When RuO4 adsorbed on a full inhibitor layer of butyl(dimethylamino)dimethylsilane (bound by SiMe2(nBu)(NMe2) + H* → SiC6H15* + C2H7N; 2.1 per nm²), less one molecule per cell, on amorphous SiO2 with 4.1 OH per nm² (1.45 nm² cell, gas at 10 Pa) is calculated with transition-state theory on HSE06-D3(BJ)//r2SCAN+rVV10 (remark: not checked against measurements; one patch of a glass that a learned potential made; the slab has a lower form; with estimated vibrations), the log10 of the equilibrium fractional coverage by the intact molecule, ignoring reactions (250 °C) is -6.7.